PBEsol on rescaled r2SCAN geometries run on IrO2 (P42/mnm, tetragonal), (100) cleavage, rutile-type structure, cut between atomic planes 0.53 Å apart, with O outermost on both sides (remark: not checked against measurements; may be of another magnetic state) finished: Griffith work of fracture after relaxation in a 1×1 in-plane cell (both fracture surfaces together) = 4.53 J/m2, unrelaxed work of separation (both surfaces combined) = 4.88 J/m2, critical stress σ_c for rigid cleavage, estimated at the r²SCAN peak-stress opening = 42.8 GPa
r²SCAN run on N_O + F near the interface of amorphous SiO2 on amorphous InGaZnO4, 6.5 Å into the amorphous InGaZnO4 from interface 1 (remark: one site in one model; a metastable level in HSE06; the glass itself may hold the carrier; its depth differs with its charge; the same calculation in HSE06 missed its lab check) finished: E(-1/-2) − E_V, with E_V of amorphous InGaZnO4 = 0.74 eV
r2SCAN with semicore states run on amorphous mixed oxide of indium, gallium and zinc in the atomic proportions 1:1:4, Zn atom (bonded to 4 O at 1.91 to 2.09 Å) (the lower in coupling of 2 such), defect-free, quenched sample 6 (remark: such values missed their lab check; a learned potential made the glass) finished: ⁶⁷Zn NQCC (C_Q) = 23.3 MHz
r2SCAN + T-matrix and Boltzmann transport run on diamond cubic Si (Fd-3m), Ba on Si's site, charge +1, 1 unpaired electron, Ba relaxed off the site, no free-carrier scattering (remark: this method missed its lab check on dopants that give free carriers; leaves out scattering by the defect's spin or reorientation; rough, as an atom is too loosely held to be harmonic) finished: lattice thermal conductivity (LTC) with 1 × 10^17 defects/cm^3 at T = 300 K = 162 W m⁻¹ K⁻¹, phonon thermal conductivity at 300 K and a defect density of 1 × 10¹⁸ cm⁻³ = 149 W m⁻¹ K⁻¹, phononic thermal conductivity at 300 K with 1 × 10¹⁹ defects per cubic centimetre = 104 W m⁻¹ K⁻¹, lattice thermal conductivity (LTC) with 1 × 10^20 defects/cm^3 at T = 300 K = 37.3 W m⁻¹ K⁻¹
ωB97M-V/SMD//B3LYP-D4 run on aqueous cleavage of the Ge-O bond of Ge(GeH3)3-OH (a cluster model of germanium) by F⁻, 3 further explicit waters, etchant at 1 mol/L, associative path (remark: this method missed its lab check; the change with temperature is unreliable; rough, as its top isn't a saddle) finished: base-10 logarithm of the per-bond Eyring rate in s⁻¹ at 80 °C and an etchant concentration of 1 mol L⁻¹ = -0.1
ωB97M-V//ωB97X-D3(BJ) run on gaseous YEt(OH), name: ethyl(hydroxo)yttrium (remark: not checked against measurements) finished: ionization energy (adiabatic, cation rearranged) = 5.25 eV
rev-vdW-DF2 run on diamond(111), with one H on each top C atom, ordered monolayer of the alkyne C12H5F17 (C-H* + R-C≡CH → C-CH=CHR*, R = 1H,1H,2H,2H-perfluorodecyl), 2.61 molecules per nm², 1 per cell (remark: not checked against measurements) finished: energy change per molecule on reaction of the gas with the uncoated surface (negative if energy is released) = -1.78 eV, monolayer formation energy per unit area from the uncoated surface and the gas (negative if favourable) = -4.6 eV/nm²
transition-state theory with Eckart tunneling on ωB97M-V//ωB97X-D3(BJ) run on gas-phase reaction SiH2I2 + (CH3)2NNH2 → SiH2INHN(CH3)2 + HI (remark: this method missed its lab check on rates) finished: log10 of the reaction efficiency k/k_coll at 100 °C in the high-pressure limit = -7.1, log10 of the reaction efficiency k/k_coll at 200 °C in the high-pressure limit = -6.9, log10 of the reaction efficiency k/k_coll at 300 °C in the high-pressure limit = -6.7, log10 of the reaction efficiency k/k_coll at 400 °C in the high-pressure limit = -6.6
LDA run on bilayer of α-In2Se3-type Al2Te3 (fourfold side down) sliding from AbBcA BcCaB to AbBcA CaAbC stacking, sites lettered from the bottom, anions in capitals (remark: not checked against measurements; rough, as the gap is nearly or fully closed; the LDA lacks long-range dispersion) finished: interlayer binding energy (in AbBcA BcCaB stacking) = 10.88 meV/Å²
HSE06 run on rutile SnO2, technetium substitutional on tin, charge +2, spin 1/2, about D2h symmetry, nucleus: Tc with 6 O at 1.89 to 1.93 Å, part of the defect and with the most spin (remark: transition-metal guests' couplings missed their lab check; the orbital term is left out, and may be large) finished: isotropic ⁹⁹Tc hyperfine coupling a = -280 MHz, technetium-99 anisotropic hyperfine coupling b (A∥ = a + 2b) = -137 MHz
HSE06 run on corundum (Al2O3), defect pair of a carbon substitutional on oxygen and a silicon substitutional on aluminum, charge +1, spin 1, about C1 symmetry finished: total aluminum spin population = 0.17 electrons, total carbon spin population = 1.44 electrons, total oxygen spin population = 0.39 electrons, total silicon spin population = 0.01 electrons
r2SCAN ΔSCF on r2SCAN+rVV10 geometries run on β-Si3N4(0001) with 6.0 NH2 and 6.0 NH per nm², N atom (in C2H10N3Si; bonded to 2 C and Si) of the adsorbed product of the step N-SiH(NMe2)2* + N2H4 → N-SiH(NMe2)(NHNH2)* + HNMe2 (earlier: SiH(NMe2)3 binds at N-H and loses NMe2 as HNMe2), coverage 0.67 per nm² (remark: its lab check passed, but had no case like this; the product may have lower forms) finished: N 1s core ionization energy (relative to the vacuum level of the surface with no adsorbate, calibrated using one experimental peak) = 402.76 eV, ΔBE(N 1s) vs. the substrate peak = 2.34 eV, initial-state term of ΔE_B(N 1s) relative to the substrate line = 1.50 eV, relaxation contribution to the N 1s chemical shift with respect to the substrate peak = 0.84 eV
optB88-vdW//rev-vdW-DF2 run on elementary step SiF3CH3* → SiF2CH3* + F* at the Si/Ti-terminated (0001) surface of Ti5Si3 (remark: the same calculation in rev-vdW-DF2 missed its lab check; the program warned about an electronic state) finished: E_TS − E_IS, with the adsorbed reactant as initial state = 0.03 eV, saddle-point energy with respect to the gaseous reactant = -1.38 eV
r²SCAN run on ZrO2 (P21/c, monoclinic), baddeleyite structure, axes a < b < c, β = 99°, in shear on (110) along [001], other stresses relaxed finished: lowest zone-center optical phonon frequency at 12.2% shear strain (negative if imaginary) = 3.55 THz
LAK on r2SCAN geometries run on amorphous In-Ga oxide (In:Ga = 1:2), Ga atom (bonded to 4 O at 1.83 to 1.88 Å), defect-free, quenched sample 4 (remark: such values missed their lab check; a learned potential made the glass; the sign means little, as η is near 1) finished: ⁷¹Ga NMR quadrupolar coupling parameter C_Q = 11.8 MHz
HSE06 ΔSCF on r2SCAN+rVV10 geometries run on clean m-HfO2(-111), surface Hf atom (bonded to 5 O, and to C of the adsorbate; 1.0 Å below the adsorbate-free surface's top heavy atom) beside reacted CF2 (split into CF (on Hf and O) and F (on Hf)), coverage 0.76 per nm² (remark: its lab check passed, but had no case like this; its calibration, in a metal, may not carry over; other products may be lower; less sure for a transition metal in a compound) finished: Hf 4f7/2 core ionization energy (relative to the vacuum level of the surface with no adsorbate, calibrated using one experimental peak) = 21.51 eV
DD-RSH-CAM run on α-quartz GeO2 (P3121), interstitial Au (remark: a lower state may be missing; the carriers may be the host's own; a charge may not be stable; this method missed its lab check) finished: highest stable charge q = 4 e
r²SCAN run on Ni_i in amorphous La2Si2O7, charge 0, mean over cells (remark: a learned potential made the glass) finished: Bader charge of Ni at the migration saddle point = 0.35 e, net spin moment at the transition state of migration = 0.0 Bohr magnetons, first-neighbor distance of Ni at the saddle point for migration = 1.92 Å, network deformation energy of the glass in the activated state of the diffusion hop = 1.32 eV
r2SCAN+rVV10//rev-vdW-DF2 run on reaction Zr(CH3O)(MeCp)2(CH3)(g) + 4 SiH3Cl(g) → ZrSi2(s) + MeCpH(g) + cyclo[C(CH2)CHCHCHCH](g) + 2 SiCl2(g) + 1/2 C2H4(g) + HCHO(g) + 7 H2(g), MeCpH: 1-methylcyclopentadiene (remark: this method missed its lab check, putting depositions too far uphill) finished: electronic energy of reaction = 8.29 eV, free energy change of the reaction at 200 °C, 1 bar of each gas = 3.00 eV, free energy change of the reaction at 300 °C, 1 bar of each gas = 2.05 eV, free energy change of the reaction at 400 °C, 1 bar of each gas = 1.09 eV
PBEsol ΔSCF on r2SCAN geometries run on tetragonal TiSrO3 (I4/mcm, tetragonal), defect pair of a fluorine substitutional on oxygen and a magnesium substitutional on titanium, charge -1, on the O site with 2 Ti at 1.96 Å and 4 Sr at 2.76 Å, atom: Mg with 5 O at 1.99 to 2.02 Å and 1 F at 2.00 Å, part of the defect (remark: such values missed their lab check, which had only other elements; the frozen core may make Mg's shifts 10 to 20% too large) finished: Mg 2p XPS chemical shift vs. Mg on the Ti site (q = -2) = 0.23 eV
r2SCAN+rVV10 run on tetragonal (P42/nmc) Hf0.5Zr0.5O2 with Si on 3.12% of the cation sites and Ce on 3.12% of the cation sites, stress-free, one quasi-random Hf15Zr15SiCeO64 cell (remark: not checked against measurements; the tetragonal cell is distorted, and is tetragonal only on average) finished: shortest cell edge in the pseudocubic setting = 5.075 Å, intermediate edge length of the pseudocubic cell = 5.075 Å, longest pseudocubic lattice parameter = 5.216 Å
HSE06 run on an Al vacancy near the interface of pseudomorphic Al0.5Ga0.5N on GaN(0001), 6.0 Å into the Al0.5Ga0.5N from interface 2, the N face, (000-1), of GaN against Al0.5Ga0.5N, at a site bonded to 4 N (remark: one site in one model; the defect moves or rebonds away from this site) finished: total spin magnetic moment (q = +3) = 0.00 Bohr magnetons, shortest distance between N atoms on opposite sides of the vacancy, charge state +3 = 1.26 Å
rev-vdW-DF2 run on SiH3 adsorbed on Ir(211) precovered with 12.8 F per nm², 1.09 nm² cell (remark: this method missed its lab check on clean surfaces; the layer rearranges into a higher form than its reference, and a lower one may exist; a pose with a barely broken bond is lower; an adsorbed state may be short-lived) finished: energy of formation from SiH4(g) and H2(g) = -1.20 eV
rev-vdW-DF2 run on cyclo[CH2CH2CH2CH2CH2CH2CH2CH2] adsorbed on Al/Cu-terminated θ-CuAl2(101) finished: longest C–C bond in the adsorbed species = 1.54 Å